Computed values

According to PBE+D3(BJ), a neutral Si vacancy (site 2 of 2) in α-Si3N4 (P31c) (28-atom cell, N-rich) (remark: doubtful: it includes the strain energy of another functional's geometry) has a formation energy of 8.45 eV.
According to PBEsol, the (1 0 0) TaW surface (Cmmm, orthorhombic) (9.7 Å film) has a density of states within about 0.2 eV of the Fermi level of 1.254 states/eV per atom.
At the PBEsol level, Ge_Nb in ilmenite LiNbO3 (1 in 8) shows a lattice constant a of 5.167 Å, a lattice constant c of 14.13 Å, a mean distance from the doped site to its 6 nearest neighbours of 1.918 Å and a change in volume per atom of -1.157 %.
At the PBE level, a neutral Se-on-Ti antisite in a sheet of TiSe2 (36-atom cell) (remark: doubtful) shows a work function of 5.17 eV.
According to LDA, a nanosheet of SnSSe (C2/m, monoclinic) (3 layers) has an ionization energy of 6.37 eV.
According to r2SCANh, Se_S (next to 1 Sn and 2 Zr) in ZrSnS4 (Imma, orthorhombic) (1 in 16) has a theoretical widest gap near the Fermi level of 1.164 eV and a theoretical gap between filled and empty levels of 1.164 eV.
At the PBEsol level, the (10-10) CoCu surface (P63/mmc, hexagonal) (4.3 Å film) shows a surface energy of 2.06 J/m2.
At the WC level, the (1 0 0) α-LiSiNO surface (10.4 Å film) shows an ionization energy of 6.05 eV.
At the HSE06 level, a nanosheet of Sn4Se3S5 (Cm, monoclinic) (2 layers) (remark: doubtful) shows an electron affinity of 5.18 eV.
At the PBEsol level, Li2BaCaH6 (Fm-3m) shows a density of 3.028 g/cm³, a mean distance to the nearest neighbour of 2.048 Å, a lattice constant a of 7.565 Å, a mean distance from Ba to its 12 nearest neighbours of 2.675 Å and a mean distance from Ca to its 12 nearest neighbours of 2.675 Å.
At the MACE-MPA-0+D3(BJ) (machine-learned potential) level, SnSi3O8 (Immm) shows a transverse speed of sound in a polycrystal of 5.519 km/s and an elastic Debye temperature of 875.7 K.
Experiment gives bulk InP (F-43m) a band gap of 1.35 eV (300 K). At the HSEsol level, the (110) surface of zinc-blende InP (F-43m) (6.3 Å film) shows a theoretical band gap of 1.29 eV.
At the GLLB-SC level, phenacite-type Ge3N4 shows a theoretical smallest direct gap of 3.276 eV.
According to HSE06, Ga6PAs5 (P3m1, trigonal) has a theoretical widest gap near the Fermi level of 1.463 eV and a theoretical gap between filled and empty levels of 1.463 eV.
As measured, bulk TeO2 (amorphous) has an optical gap of 3.79 eV (bulk glass). According to PBEsol, the (0 1 0) TeO2 surface (P212121, orthorhombic) (7.4 Å film) has a theoretical band gap of 3.09 eV.
At the PBEsol level, the (11-20) surface of WTiC2 (R-3m) (7.6 Å film) shows a surface energy of 3.43 J/m2.
According to PBEsol, the (1 1 0) MnCoPdNi surface (Pmm2, orthorhombic) (6.4 Å film) has a mean distance to the nearest neighbour of 2.442 Å, a distance between the film's outermost nuclei of 4.505 Å and a shortest distance between two atoms of 2.369 Å.
At the rev-vdW-DF2 level, TaNbW2Se6S2 (Pm) (remark: doubtful: it includes the strain energy of another functional's geometry) shows an energy of mixing from TaNbW2Se8 and TaNbW2S8 in the Pmm2 structure of 1.538 meV/atom.
In the lab, NaBi (P4/mmm) shows a = 4.9 Å (L1_0, face-centred tetragonal cell). According to PBE, NaBi (P4/mmm, tetragonal) has a lattice constant a of 3.438 Å and a lattice constant c of 4.904 Å.
As measured, bulk TiAl (phase not stated) has a band gap of 0 eV (metallic, no gap). At the LDA level, the (1 1 0) gamma-TiAl surface (14.0 Å film) shows a theoretical band gap of 0.00 eV.
At the r2SCAN level, v_P^{×} (next to 1 Ga and 3 In) in In2Ga3P3As2 (Cm, monoclinic) (30-atom cell, from the pure elements) (remark: doubtful: it includes the strain energy of another functional's geometry) shows a formation energy of 3.05 eV.
According to r2SCAN, Ge_Al in Be2Ir4GaAl (R-3m, rhombohedral) (1 in 4) has a substitution energy of 1.32 eV.
At the PBEsol level, the (100) surface of CoPtGeSi (Pmn21) (7.0 Å film) shows a mean distance to the nearest neighbour of 2.301 Å, a distance between the film's outermost nuclei of 5.453 Å and a shortest distance between two atoms of 2.208 Å.
At the revPBE level, WAl5 (P6322, hexagonal) (remark: doubtful: it includes the strain energy of another functional's geometry) shows a formation energy of -0.15 eV/atom.